DFT results

Calculations on Zr3In [Pm-3n] with PBEsol (remark: without LO-TO splitting) yield a maximum zone-center phonon frequency (no LO-TO splitting) of 240 1/cm.
Calculations on AlB2Sb3 [P3m1] with r2SCAN (remark: without LO-TO splitting) yield a maximum zone-center phonon frequency (no LO-TO splitting) of 585 1/cm.
With r2SCAN, we obtain for Ti2Cr [Cmcm] (-2.4% uniaxial strain along [010]) (remark: without LO-TO splitting) a maximum zone-center phonon frequency (no LO-TO splitting) of 288 1/cm.
With HSE06, we obtain for rhombohedral Ag2CuSr3As3 [R32, no. 155] (at 2 GPa) (remark: without LO-TO splitting) a maximum zone-center phonon frequency (no LO-TO splitting) of 225 1/cm.
With PBEsol, we obtain for orthorhombic AuLaSe2 [Pnnm, no. 58] (-4.5% biaxial strain in the (010) plane, other dimensions held) (remark: without LO-TO splitting) a maximum zone-center phonon frequency (no LO-TO splitting) of 226 1/cm.
Calculations on orthorhombic InGaZnSc [Pmmm, no. 47] with MACE-MPA-0 (machine-learned potential) (remark: without LO-TO splitting) yield a maximum zone-center phonon frequency (no LO-TO splitting) of 220 1/cm.
When unstrained TaKO3 (cubic perovskite, Pm-3m) is measured, the highest zone-centre phonon is 838 cm⁻¹ (232 K, infrared reflectance). Calculations on cubic TaKO3 (+1.5% uniaxial strain along [110]) with PBEsol (remark: without LO-TO splitting) yield a maximum zone-center phonon frequency (no LO-TO splitting) of 533 1/cm.
Calculations on rhombohedral OsThH6 [R-3m, no. 166] (at 4 GPa) with PBEsol (remark: without LO-TO splitting) yield a maximum zone-center phonon frequency (no LO-TO splitting) of 2069 1/cm.
With HSE06, we obtain for cubic PtCo3N [Pm-3m, no. 221] (+1% biaxial strain in the (001) plane) (remark: without LO-TO splitting) a maximum zone-center phonon frequency (no LO-TO splitting) of 620 1/cm.
Calculations on orthorhombic AlGa3SbAs3 [Pmm2, no. 25] with PBEsol (remark: without LO-TO splitting) yield a maximum zone-center phonon frequency (no LO-TO splitting) of 342 1/cm.
Calculations on tetragonal CoTa2 [I4/mcm, no. 140] (+2% biaxial strain in the (110) plane, other dimensions held) with EAM (force field) (remark: without LO-TO splitting) yield a maximum zone-center phonon frequency (no LO-TO splitting) of 278 1/cm.
Calculations on monoclinic Au5Ta [C2/m, no. 12] (+3% biaxial strain in the (001) plane) with CHGNet 0.3.0 (machine-learned potential) (remark: without LO-TO splitting) yield a maximum zone-center phonon frequency (no LO-TO splitting) of 126 1/cm.
Calculations on cubic InPdPtSc [F-43m, no. 216] with r2SCAN (remark: without LO-TO splitting) yield a maximum zone-center phonon frequency (no LO-TO splitting) of 216 1/cm.
With LDA, we obtain for tetragonal CuBa3N2O [P4/mmm, no. 123] (remark: without LO-TO splitting) a maximum zone-center phonon frequency (no LO-TO splitting) of 675 1/cm.
Calculations on NbMoSi4 [C2/m] (at 4.5 GPa) with HSE06 (remark: without LO-TO splitting) yield a maximum zone-center phonon frequency (no LO-TO splitting) of 423 1/cm.
With SevenNet-0 (machine-learned potential), we obtain for orthorhombic MgLi2 [Cmcm, no. 63] (remark: without LO-TO splitting) a maximum zone-center phonon frequency (no LO-TO splitting) of 297 1/cm.
With r2SCAN, we obtain for tetragonal GaIn5S8 [I-4, no. 82] (remark: without LO-TO splitting) a maximum zone-center phonon frequency (no LO-TO splitting) of 320 1/cm.
With PBEsol, we obtain for monoclinic MoW2Nb3 [P2/m, no. 10] (+2.25% uniaxial strain along [001], other dimensions held) (remark: without LO-TO splitting) a maximum zone-center phonon frequency (no LO-TO splitting) of 238 1/cm.
With PBEsol, we obtain for Ir6Zn3ZrAl2 [Immm] (+0.75% biaxial strain in the (100) plane) (remark: without LO-TO splitting) a maximum zone-center phonon frequency (no LO-TO splitting) of 320 1/cm.
With GFN1-xTB (tight binding), we obtain for orthorhombic ZnPb3SeTe3 [Amm2, no. 38] (remark: doubtful: it relaxed to a cell whose proportions differ from the given one's by over 8%; without LO-TO splitting) a maximum zone-center phonon frequency (no LO-TO splitting) of 183 1/cm.
With r2SCAN, we obtain for tetragonal PbAg2MgS4 [P-42m, no. 111] (remark: without LO-TO splitting) a maximum zone-center phonon frequency (no LO-TO splitting) of 340 1/cm.
With PET-OMat-S (machine-learned potential), we obtain for ZrMo2SiC4 [P3m1] (+1% biaxial strain in the (10-10) plane, other dimensions held) (remark: without LO-TO splitting) a maximum zone-center phonon frequency (no LO-TO splitting) of 715 1/cm.
With PBEsol, we obtain for tetragonal AuNb [P4/nmm, no. 129] (remark: without LO-TO splitting) a maximum zone-center phonon frequency (no LO-TO splitting) of 237 1/cm.
With PBEsol, we obtain for tetragonal InCu2Pt [I-4m2, no. 119] (remark: without LO-TO splitting) a maximum zone-center phonon frequency (no LO-TO splitting) of 199 1/cm.